Calculated properties

a threefold-coordinated C atom with one dangling bond and three Si neighbours, near the interface between SiO₂ and the polar (0001) and (000-1) faces of 4H-SiC (model no. 4) (0.9 Å into the 4H-SiC from interface 2, the C face, (000-1), of 4H-SiC against SiO2) was studied in TASK (remark: one site in one model; the same calculation in HSE06 failed its lab check), where its (0/-1) charge transition level above the VBM of 4H-SiC equals 1.38 eV.